Formula	Space group	Case	Functional	Remark	Result
wurtzite beryllium monoxide	-	Pdᵢ defect	r2SCAN	the spin is unsure; a lower state may be missing	number of unpaired electrons in the -4 charge state 0.0; m_loc(Pd), q = +3, PAW-sphere projection 0.56 μ_B; m_loc(Pd), q = +1, PAW-sphere projection 0.69 μ_B
hafnon (hafnium(IV) silicate)	-	Agᵢ defect	r2SCAN	the spin is unsure; a lower state may be missing	number of unpaired electrons in the +3 charge state 0.0; number of unpaired electrons in the +2 charge state 1; number of unpaired electrons in the +1 charge state 0.0; number of unpaired electrons in the -1 charge state 0.0; m_loc(Ag), q = +2, PAW-sphere projection 0.40 μ_B
orthorhombic lead(II) zirconate	-	Cd_{Zr} defect	r2SCAN	-	number of unpaired electrons in the -1 charge state 1; number of unpaired electrons in the -2 charge state 0.0
ordered In₀.₂₅Al₀.₇₅As	P-43m, cubic	Hf_{In} defect, ordered alloy	r2SCAN	-	number of unpaired electrons in the +1 charge state 0.0; number of unpaired electrons in the 0 charge state 1
CuAu-I Ga₀.₅Al₀.₅As	-	Ba_{Al} defect, ordered alloy	r2SCAN	-	number of unpaired electrons in the 0 charge state 1; number of unpaired electrons in the -1 charge state 0.0
tetragonal lead(II) titanate	-	Rh_{Ti} defect	r2SCAN	a lower state may be missing; the spin is unsure	number of unpaired electrons in the -2 charge state 1; number of unpaired electrons in the -3 charge state 0.0; m_loc(Rh), q = -2, PAW-sphere projection 0.81 μ_B
ordered In₀.₂₅Al₀.₇₅P	P-43m, cubic	Bᵢ defect, ordered alloy	r2SCAN	the spin is unsure; a lower state may be missing	number of unpaired electrons in the +3 charge state 0.0; number of unpaired electrons in the +2 charge state 1; number of unpaired electrons in the +1 charge state 0.0; number of unpaired electrons in the 0 charge state 1; number of unpaired electrons in the -1 charge state 0.0; m_loc(B), q = +2, PAW-sphere projection 0.30 μ_B
ordered In₀.₁₂₅Al₀.₈₇₅N	Cm, monoclinic	B_{N} defect, atomically ordered alloy, substitution at the 2a Wyckoff site, 4 neighbouring Al atoms, average site–Al distance 1.94 Å	r2SCAN	the spin is unsure	number of unpaired electrons in the +6 charge state 0.0